Simulation summary

- tetragonal strontium peroxide (I4/mmm), temperature: 300: PET-MAD, anharmonic (SCPH), on a structure that the potential relaxed and DFT didn't static ω_min in the supercell (SCPH, ML potential, T = 300 K) 61 cm-1, lowest cell-doubling ω_static (SCPH, 300 K, MLIP) 80 cm-1, anharmonicity measure σ including zero-point motion at 300 K from SCPH with a machine-learned potential 0.35, vibrational contribution to the free energy at 300 K by SCPH with a machine-learned force field (MLFF) 10.5 meV/atom, lowest temperature of dynamical stability from SCPH with an MLIP 0.0 K, anharmonicity score at 300 K for classical nuclei from SCPH with an ML potential 0.38
- orthorhombic CdZn(CN2)2 (I212121), temperature: 300: PET-OMAD, anharmonic (SCPH), on a structure that the potential relaxed and DFT didn't static ω_min in the supercell (SCPH, ML potential, T = 300 K) 33 cm-1, lowest cell-doubling ω_static (SCPH, 300 K, MLIP) 33 cm-1, lowest static optical phonon frequency at Γ, if that mode is polar (SCPH, ML potential, 300 K) 39 cm-1, anharmonicity measure σ including zero-point motion at 300 K from SCPH with a machine-learned potential 0.26, vibrational contribution to the free energy at 300 K by SCPH with a machine-learned force field (MLFF) 66.7 meV/atom, lowest temperature of dynamical stability from SCPH with an MLIP 0.0 K
- tetragonal Mg2CdI6 (P42/mnm), temperature: 300: PET-OMAD, anharmonic (SCPH), on a structure that the potential relaxed and DFT didn't static ω_min in the supercell (SCPH, ML potential, T = 300 K) 1 cm-1, lowest cell-doubling ω_static (SCPH, 300 K, MLIP) 12 cm-1, anharmonicity measure σ including zero-point motion at 300 K from SCPH with a machine-learned potential 0.38, vibrational contribution to the free energy at 300 K by SCPH with a machine-learned force field (MLFF) -77.6 meV/atom, anharmonicity score at 300 K for classical nuclei from SCPH with an ML potential 0.38
- MnFeO2 (I-42d), temperature: 300: PET-OMat, anharmonic (SCPH), on a structure that the potential relaxed and DFT didn't static ω_min in the supercell (SCPH, ML potential, T = 300 K) 25 cm-1, lowest cell-doubling ω_static (SCPH, 300 K, MLIP) 51 cm-1, lowest static optical phonon frequency at Γ, if that mode is polar (SCPH, ML potential, 300 K) 85 cm-1, anharmonicity measure σ including zero-point motion at 300 K from SCPH with a machine-learned potential 0.45, vibrational contribution to the free energy at 300 K by SCPH with a machine-learned force field (MLFF) 5.2 meV/atom, lowest temperature of dynamical stability from SCPH with an MLIP 0.0 K
- tetragonal Mg2CdCl6 (P42/mnm), temperature: 300: PET-OMAD, anharmonic (SCPH), on a structure that the potential relaxed and DFT didn't static ω_min in the supercell (SCPH, ML potential, T = 300 K) 23 cm-1, lowest cell-doubling ω_static (SCPH, 300 K, MLIP) 32 cm-1, anharmonicity measure σ including zero-point motion at 300 K from SCPH with a machine-learned potential 0.32, vibrational contribution to the free energy at 300 K by SCPH with a machine-learned force field (MLFF) -25.0 meV/atom, lowest temperature of dynamical stability from SCPH with an MLIP 0.0 K, anharmonicity score at 300 K for classical nuclei from SCPH with an ML potential 0.32